Simulation summary

- amorphous InGaZnO4 of low density (4.75 g/cm³), O atom (neighbours Zn at 1.97 Å (which has 5 O), Zn at 2.02 Å (4 O), In at 2.15 Å (5 O), In at 2.23 Å (6 O)), defect-free, quenched sample 2, 1 eV broadening, energy scale calibrated to ZnO's measured peak: r²SCAN with half a core hole (remark: such values missed their lab check; a learned potential made the glass) oxygen K-edge XAS onset (0.25 Mb cross-section threshold) 531.31 eV, O K-edge XAS intensity-weighted average energy (IWAE, 528–548 eV) 538.69 eV, O K-edge XANES peak energy (peak 1 of 3) 534.1 eV, O K-edge photoabsorption peak location (no. 2 of 3) 537.9 eV, O K-edge photoabsorption peak location (no. 3 of 3) 540.4 eV
- a-In–Ga–Zn–O with cation ratio In:Ga:Zn = 1:1:4, O atom (neighbours Ga at 1.82 Å (which has 4 O), Zn at 1.92 Å (4 O), In at 2.15 Å (4 O); 2.68 Å from the defect) at an O vacancy (charge +2; the missing O was bonded to 2 Ga and 1 Zn; nearest metals Zn at 2.6 Å, Ga at 3.0 Å, Zn at 3.1 Å, Ga at 3.1 Å and In at 3.1 Å), 1 eV broadening, energy scale calibrated to ZnO's measured peak: r²SCAN with a full core hole (remark: such values missed their lab check; a learned potential made the glass; includes a lasting rearrangement of the glass) oxygen K-edge XAS onset (0.25 Mb cross-section threshold) 532.03 eV, O K-edge XAS intensity-weighted average energy (IWAE, 528–548 eV) 538.61 eV, O K-edge XANES peak energy (peak 1 of 2) 535.4 eV, O K-edge photoabsorption peak location (no. 2 of 2) 546.5 eV
- a-In–Ga–Zn–O with cation ratio In:Ga:Zn = 2:1:1, O atom (neighbours In at 2.08 Å (which has 5 O), In at 2.13 Å (6 O), In at 2.16 Å (5 O); 2.86 Å from the defect) at an O vacancy (charge 0; the missing O was bonded to 2 In and 2 Zn; nearest metals Zn at 1.6 Å, Zn at 1.9 Å, In at 2.1 Å, In at 2.5 Å and Ga at 3.4 Å), 1 eV broadening, energy scale calibrated to ZnO's measured peak: r²SCAN with a full core hole (remark: such values missed their lab check; a learned potential made the glass) oxygen K-edge XAS onset (0.25 Mb cross-section threshold) 531.20 eV, O K-edge XAS intensity-weighted average energy (IWAE, 528–548 eV) 538.42 eV, O K-edge XANES peak energy (peak 1 of 3) 533.1 eV, O K-edge photoabsorption peak location (no. 2 of 3) 536.4 eV, O K-edge photoabsorption peak location (no. 3 of 3) 540.3 eV
- amorphous In2O3, O atom (neighbours In at 2.09 Å (which has 6 O), In at 2.09 Å (5 O), In at 2.23 Å (5 O); 3.59 Å from the defect) at an O vacancy (charge +2; the missing O was bonded to 3 In; nearest metals In at 2.5 Å, In at 2.9 Å, In at 3.2 Å, In at 3.6 Å and In at 3.8 Å), 1 eV broadening, energy scale calibrated to ZnO's measured peak: r²SCAN with a full core hole (remark: such values missed their lab check; a learned potential made the glass; includes a lasting rearrangement of the glass) oxygen K-edge XAS onset (0.25 Mb cross-section threshold) 531.08 eV, O K-edge XAS intensity-weighted average energy (IWAE, 528–548 eV) 538.16 eV, O K-edge XANES peak energy (peak 1 of 4) 532.8 eV, O K-edge photoabsorption peak location (no. 2 of 4) 536.5 eV, O K-edge photoabsorption peak location (no. 3 of 4) 538.1 eV, photon energy of the 4th of 4 absorption maxima at the oxygen K edge 545.3 eV
- a-In–Ga–Zn–O with cation ratio In:Ga:Zn = 2:2:1, O atom (of a hydroxyl; neighbours Ga at 1.82 Å (which has 4 O), In at 2.13 Å (6 O); H at 1.010 Å; 1.01 Å from the defect) at interstitial H (charge +1; as a hydroxyl; nearest metals Ga at 2.3 Å, Ga at 2.3 Å, Zn at 2.4 Å, Zn at 2.5 Å and In at 2.6 Å), 1 eV broadening, energy scale calibrated to ZnO's measured peak: r²SCAN with a full core hole (remark: such values missed their lab check; a learned potential made the glass; includes a lasting rearrangement of the glass) oxygen K-edge XAS onset (0.25 Mb cross-section threshold) 533.64 eV, O K-edge XAS intensity-weighted average energy (IWAE, 528–548 eV) 540.16 eV, O K-edge XANES peak energy (peak 1 of 3) 535.5 eV, O K-edge photoabsorption peak location (no. 2 of 3) 540.4 eV, O K-edge photoabsorption peak location (no. 3 of 3) 545.7 eV
- a-InGaO (In:Ga = 1:1), O atom (neighbours Ga at 1.86 Å (which has 5 O), In at 2.10 Å (5 O), In at 2.17 Å (6 O), Ga at 2.31 Å (5 O)), defect-free, quenched sample 2, 1 eV broadening, energy scale calibrated to ZnO's measured peak: r²SCAN with a full core hole (remark: such values missed their lab check; a learned potential made the glass) oxygen K-edge XAS onset (0.25 Mb cross-section threshold) 531.87 eV, O K-edge XAS intensity-weighted average energy (IWAE, 528–548 eV) 538.57 eV, O K-edge XANES peak energy (peak 1 of 3) 533.3 eV, O K-edge photoabsorption peak location (no. 2 of 3) 535.1 eV, O K-edge photoabsorption peak location (no. 3 of 3) 538.6 eV
- a-In–Ga–Zn–O with cation ratio In:Ga:Zn = 10:1:1, O atom (of a hydroxyl; neighbours Zn at 2.08 Å (which has 4 O), In at 2.18 Å (5 O), In at 2.35 Å (6 O); H at 0.985 Å; 0.99 Å from the defect) at interstitial H (charge +1; as a hydroxyl; nearest metals In at 2.5 Å, In at 2.7 Å, Zn at 2.7 Å, In at 2.9 Å and In at 3.1 Å), 1 eV broadening, energy scale calibrated to ZnO's measured peak: r²SCAN with half a core hole (remark: such values missed their lab check; a learned potential made the glass) oxygen K-edge XAS onset (0.25 Mb cross-section threshold) 533.75 eV, O K-edge XAS intensity-weighted average energy (IWAE, 528–548 eV) 539.80 eV, O K-edge XANES peak energy (peak 1 of 2) 538.3 eV, O K-edge photoabsorption peak location (no. 2 of 2) 541.2 eV
- a-InGaO (In:Ga = 3:1), O atom (neighbours Ga at 1.86 Å (which has 5 O), In at 2.07 Å (5 O), In at 2.17 Å (6 O)), defect-free, quenched sample 4, 1 eV broadening, energy scale calibrated to ZnO's measured peak: r²SCAN with half a core hole (remark: such values missed their lab check; a learned potential made the glass) oxygen K-edge XAS onset (0.25 Mb cross-section threshold) 531.51 eV, O K-edge XAS intensity-weighted average energy (IWAE, 528–548 eV) 538.98 eV, O K-edge XANES peak energy (peak 1 of 3) 535.5 eV, O K-edge photoabsorption peak location (no. 2 of 3) 538.0 eV, O K-edge photoabsorption peak location (no. 3 of 3) 541.5 eV
- a-In–Ga–Zn–O with cation ratio In:Ga:Zn = 5:1:3, O atom (neighbours Zn at 1.97 Å (which has 4 O), In at 2.11 Å (5 O), In at 2.16 Å (6 O), In at 2.52 Å (6 O)), defect-free, quenched sample 1, 1 eV broadening, energy scale calibrated to ZnO's measured peak: LAK with a full core hole on r²SCAN geometries (remark: such values missed their lab check; a learned potential made the glass) oxygen K-edge XAS onset (0.25 Mb cross-section threshold) 531.59 eV, O K-edge XAS intensity-weighted average energy (IWAE, 528–548 eV) 538.22 eV, O K-edge XANES peak energy (peak 1 of 3) 533.2 eV, O K-edge photoabsorption peak location (no. 2 of 3) 535.5 eV, O K-edge photoabsorption peak location (no. 3 of 3) 545.9 eV
- a-In–Ga–Zn–O with cation ratio In:Ga:Zn = 1:2:1, O atom (neighbours Ga at 1.83 Å (which has 4 O), Zn at 1.99 Å (4 O), In at 2.13 Å (5 O)), defect-free, quenched sample 2, rearranged to a lower form, 1 eV broadening, energy scale calibrated to ZnO's measured peak: LAK with a full core hole on r²SCAN geometries (remark: such values missed their lab check; a learned potential made the glass) oxygen K-edge XAS onset (0.25 Mb cross-section threshold) 531.80 eV, O K-edge XAS intensity-weighted average energy (IWAE, 528–548 eV) 538.27 eV, O K-edge XANES peak energy (peak 1 of 2) 533.2 eV, O K-edge photoabsorption peak location (no. 2 of 2) 537.4 eV
- amorphous In-Zn oxide (In:Zn = 1:3), O atom (of a hydroxyl; neighbours Zn at 2.16 Å (which has 4 O), In at 2.25 Å (5 O), Zn at 2.26 Å (5 O); H at 0.974 Å; 0.97 Å from the defect) at interstitial H (charge +1; as a hydroxyl; nearest metals Zn at 2.2 Å, Zn at 2.3 Å, In at 2.7 Å, In at 2.8 Å and Zn at 2.9 Å), 1 eV broadening, energy scale calibrated to ZnO's measured peak: LAK with a full core hole on r²SCAN geometries (remark: such values missed their lab check; a learned potential made the glass) oxygen K-edge XAS onset (0.25 Mb cross-section threshold) 533.28 eV, O K-edge XAS intensity-weighted average energy (IWAE, 528–548 eV) 538.81 eV, O K-edge XANES peak energy (peak 1 of 2) 535.8 eV, O K-edge photoabsorption peak location (no. 2 of 2) 538.5 eV
- a-In–Ga–Zn–O with cation ratio In:Ga:Zn = 3:1:1, O atom (of those within 4 Å) whose 1s level changes most at an O vacancy (charge 0): r²SCAN with a full core hole (remark: such values missed their lab check; a learned potential made the glass; some sites may ionize in a larger cell; some sites include a lasting rearrangement of the glass) O K-edge XAS onset energy averaged over 16 sites (at a cross section of 0.25 Mb, broadened by 1 eV, aligned to the experimental ZnO peak) 531.75 eV, 16-site minimum of the O K-shell photoabsorption threshold Eth (0.25 Mb crossing, 1 eV smearing, calibrated to the experimental ZnO peak position) 530.22 eV, O K-edge XANES onset energy (maximum across 16 sites, 0.25 Mb cross-section criterion, 1 eV broadening, energy scale aligned with the measured ZnO peak) 532.52 eV, 1σ(E_onset) for O K-edge absorption over 16 sites 0.60 eV, onset energy E_onset of the O K absorption edge at 0.25 Mb (average of the 3 sites with a first coordination shell of 3 In, 1 eV broadening, calibrated against the measured ZnO peak) 530.78 eV, average O K-edge NEXAFS onset energy (3 sites each bonded to 3 In and 1 Ga, 0.25 Mb cross-section criterion, 1 eV broadening, aligned using the experimental ZnO peak) 531.78 eV
- amorphous In-Ga-Zn oxide (In:Ga:Zn = 2:1:2), O atom (neighbours Ga at 1.82 Å (which has 4 O), Zn at 1.99 Å (4 O), In at 2.06 Å (5 O)), defect-free, quenched sample 1, 1 eV broadening, energy scale calibrated to ZnO's measured peak: r²SCAN with a full core hole (remark: such values missed their lab check; a learned potential made the glass) oxygen K-edge XAS onset (0.25 Mb cross-section threshold) 531.97 eV, O K-edge XAS intensity-weighted average energy (IWAE, 528–548 eV) 538.26 eV, O K-edge XANES peak energy (peak 1 of 2) 535.3 eV, O K-edge photoabsorption peak location (no. 2 of 2) 537.1 eV
- amorphous In-Ga-Zn oxide (In:Ga:Zn = 1:3:2), O atom (neighbours Ga at 1.85 Å (which has 5 O), Zn at 1.92 Å (4 O), Zn at 1.94 Å (4 O)), defect-free, quenched sample 3, 1 eV broadening, energy scale calibrated to ZnO's measured peak: LAK with a full core hole on r²SCAN geometries (remark: such values missed their lab check; a learned potential made the glass) oxygen K-edge XAS onset (0.25 Mb cross-section threshold) 532.10 eV, O K-edge XAS intensity-weighted average energy (IWAE, 528–548 eV) 538.67 eV, O K-edge XANES peak energy (peak 1 of 3) 534.8 eV, O K-edge photoabsorption peak location (no. 2 of 3) 540.3 eV, O K-edge photoabsorption peak location (no. 3 of 3) 543.6 eV
- amorphous In-Ga-Zn oxide (In:Ga:Zn = 3:1:2), mean spectrum of 8 random O atoms, defect-free, quenched sample 2, 1 eV broadening, energy scale calibrated to ZnO's measured peak: r²SCAN with a full core hole (remark: such values missed their lab check; a learned potential made the glass) oxygen K-edge XAS onset (0.25 Mb cross-section threshold) 531.92 eV, O K-edge XAS intensity-weighted average energy (IWAE, 528–548 eV) 538.45 eV, O K-edge XANES peak energy (peak 1 of 2) 534.3 eV, O K-edge photoabsorption peak location (no. 2 of 2) 537.0 eV
- a-In–Ga–Zn–O with cation ratio In:Ga:Zn = 1:1:2, O atom (neighbours Zn at 1.93 Å (which has 4 O), In at 2.05 Å (5 O), In at 2.17 Å (5 O)), defect-free, quenched sample 2, 1 eV broadening, energy scale calibrated to ZnO's measured peak: r²SCAN with half a core hole (remark: such values missed their lab check; a learned potential made the glass) oxygen K-edge XAS onset (0.25 Mb cross-section threshold) 531.19 eV, O K-edge XAS intensity-weighted average energy (IWAE, 528–548 eV) 538.40 eV, O K-edge XANES peak energy (peak 1 of 3) 533.0 eV, O K-edge photoabsorption peak location (no. 2 of 3) 537.7 eV, O K-edge photoabsorption peak location (no. 3 of 3) 546.7 eV